* K<sub>2</sub>TiO<sub>3</sub> (potassium metatitanate) (Cmcm, orthorhombic): r2SCAN+U bulk modulus 61 GPa
* SrSnGeO<sub>5</sub> (C2/c, monoclinic), wavelength: 589: HSE06 with independent particles α<sub>HSE06</sub>(589 nm) 0 per μm, ε<sub>∞</sub> (HSE06-IPA) 3.14, Abbe number from the HSE06 band structure 46.1
* Fe<sub>8</sub>Zn (I4/mmm, tetragonal), (210) face: r2SCAN surface formation energy 2.35 J/m²
* TiV<sub>2</sub>C (P4/nmm, tetragonal): PBEsol total magnetic moment per atom 0.00 Bohr magnetons per atom